FeTaS4 (space group P-6m2, No. 187), ε_biax = -1.5% in the (0001) plane
functional: PBE+D3(BJ)
spin polarisation near the Fermi level: -14.98 %
average in-plane stress (σxx + σyy)/2 (tensile > 0): -3.431 GPa

NaCl-type indium phosphide
functional: PBEsol
bulk modulus K: 85 GPa
lab value: bulk modulus = 130 GPa (6-coordinate, high-pressure phase)

BaMnS3 (space group P63/mmc, No. 194), ferromagnetic (0001) sheets with alternating magnetization
functional: r²SCAN
net magnetic moment μ: 0.00 Bohr magnetons per atom

Si4C3Ge (space group Pmm2, No. 25), at a pressure of 2 GPa
functional: LDA
V/N: 13.0 Å3/atom

Sc5InN6 (space group P-3m1, No. 164)
functional: PBEsol
mass density: 5.152 g/cm³
avg. NN distance rNN: 2.240 Å
lattice constant a: 3.188 Å
c-axis lattice parameter: 15.51 Å
average distance from the In site to its 6 nearest neighbors: 2.298 Å

Bi4As (space group I4/mmm, No. 139)
functional: PBE+rVV10L
electronic density of states near the Fermi level (within about 0.2 eV): 0.651 states/eV per atom

alpha-GeTe (space group R3m)
functional: PET-OMat-S (machine-learned potential)
lowest optical phonon frequency at Γ (imaginary shown as negative): 98.09 1/cm

In3As2Sb (space group P3m1, No. 156), ε_[11-20] = +0.75%, uniaxial
functional: PET-OMat-S (machine-learned potential)
strain energy Es: 0.237 meV atom⁻¹
uniaxial normal stress (compression negative): 0.358 GPa

TaSiCSn (space group Pmm2), at 20 GPa
functional: LDA
remark: doubtful
average electron speed at the Fermi level: 4.647 10⁵ m/s

Mn3Ir (space group P63/mmc, No. 194), ε_biax = +0.8% in the (10-10) plane
functional: PET-OMAD-S (machine-learned potential)
V/N: 11.4 Å3/atom

SnSSe (space group P-3m1, No. 164), (0001) biaxial strain, ε∥ = +1.5%, ε⊥ = 0
functional: GW (G0W0@PBE)
computed lowest direct band-gap energy E_dir: 1.570 eV

Mn5Pt3Ni2 (space group P4/mmm, No. 123)
functional: AM05
computed Eg: 0.00 eV

PbSiGe2 (space group P3m1, No. 156)
functional: PBEsol
lattice constant a: 4.170 Å
c-axis lattice parameter: 6.921 Å
mass density: 6.062 g/cm³
avg. NN distance rNN: 2.492 Å
min. Ge–1NN distance: 2.413 Å
longest Ge–X distance (X = first-shell neighbor): 2.724 Å

ScInN2 (space group P-3m1)
functional: PBEsol
bulk modulus K: 196 GPa

Sc2O2Se (space group I4/mmm, No. 139)
functional: CHGNet 0.3.0 (machine-learned potential)
V/N: 14.8 Å3/atom

Ru9Pt (space group P-6m2, No. 187)
functional: PBEsol
remark: without LO-TO splitting
maximum zone-center phonon frequency (no LO-TO splitting): 274 1/cm